Simulation summary

According to HSE06 with spin-orbit coupling, rock-salt SrS in Fm-3m has a HSE06+SOC band gap of 3.40 eV, a HSE06 valence-band split-off gap Δso of 0.119 eV, a VBM spin splitting (HSE06) of 0.000 meV, a coefficient of the k-linear term in the valence-band-edge spin splitting calculated with HSE06 of 0.00 eV Å, a relative weight of the Rashba component in the HSE06 valence-band-edge spin texture of 0.00 % and a conduction-band-edge spin splitting calculated with HSE06 of 0.000 meV. In the lab, it shows a band gap of 4.3 eV (face-centred cubic).